When SrCd2As2O8 (R-3) is calculated with r2SCAN, the enthalpy of formation is -1.77 eV atom⁻¹. When GaIn3As2BiSb (Cm) is calculated with PET-OMat-S (machine-learned potential), the enthalpy of formation is -0.13 eV atom⁻¹. We ran r2SCAN on Ga2Al2P3As (P3m1) and found that its enthalpy of formation is -0.60 eV atom⁻¹. When Pb2Sn2HgS5 (Cm) is calculated with MACE-MPA-0 (machine-learned potential), the enthalpy of formation is -0.40 eV atom⁻¹. We ran rVV10 on Ti2WMoS2Se6 (Pmm2) and found that its enthalpy of formation is -0.78 eV atom⁻¹. We ran r2SCAN on LiCa2La3Co3Cu3 (C2) and found that its enthalpy of formation is 0.10 eV atom⁻¹. When TlAlPAs (P3m1) is calculated with LDA, the enthalpy of formation is -0.12 eV atom⁻¹. We ran PBEsol on HgTlAs3O6 (R3) and found that its enthalpy of formation is -0.97 eV atom⁻¹. When BaCu2AlS4 (I-42m) is calculated with HSE06, the enthalpy of formation is -1.07 eV atom⁻¹. We ran PBEsol on Cu2CdGeTe2Se2 (Fmm2) and found that its enthalpy of formation is -0.21 eV atom⁻¹. When MgCaScIn (F-43m) is calculated with SG4, the enthalpy of formation is -0.27 eV atom⁻¹. When Mg5PdSn (P4/mmm) is calculated with HSE06, the enthalpy of formation is -0.39 eV atom⁻¹. When HfTaWMo (Pm) is calculated with HSE06 (remark: doubtful: it includes the strain energy of another functional's geometry), the enthalpy of formation is 0.08 eV atom⁻¹. We ran PET-OMat-S (machine-learned potential) on MgPd3Ag2 (P-3m1) and found that its enthalpy of formation is -0.33 eV atom⁻¹. When YFe2Ga2C (P4/mmm) is calculated with PET-OMat-S (machine-learned potential), the enthalpy of formation is -0.36 eV atom⁻¹. We ran HSE06 on chalcopyrite InGaP2 (I-42d) (remark: doubtful: it includes the strain energy of another functional's geometry) and found that its enthalpy of formation is -0.42 eV atom⁻¹. We ran r2SCAN on dizirconium silicide (Zr2Si) (I4/mcm) and found that its enthalpy of formation is -0.84 eV atom⁻¹. Measurements on it find a formation enthalpy of -50 kcal/mol (CuAl2 type, 298 K). When Hf3ZrN4 (Pmmm) is calculated with r2SCAN, the enthalpy of formation is -1.90 eV atom⁻¹. When LaAgOSe (P4/nmm) is calculated with r2SCAN, the enthalpy of formation is -2.22 eV atom⁻¹. We ran r2SCAN on Sn2GePb5 (P3m1) and found that its enthalpy of formation is 0.21 eV atom⁻¹. When Ge2Sn2S3Se (Cm) is calculated with HSE06 (remark: doubtful: it relaxed to a cell whose proportions differ from the given one's by over 8%), the enthalpy of formation is -0.25 eV atom⁻¹. We ran rev-vdW-DF2 on V2NbCN2 (Imm2) (remark: doubtful: it includes the strain energy of another functional's geometry) and found that its enthalpy of formation is -0.88 eV atom⁻¹. When indium selenide iodide (InSeI) (C2/m) is calculated with SevenNet-l3i5+D3(BJ) (machine-learned potential) (remark: doubtful: it relaxed to a cell whose proportions differ from the given one's by over 8%), the enthalpy of formation is -0.65 eV atom⁻¹. We ran WC on RbAuSeS (Pmc21) and found that its enthalpy of formation is -0.60 eV atom⁻¹.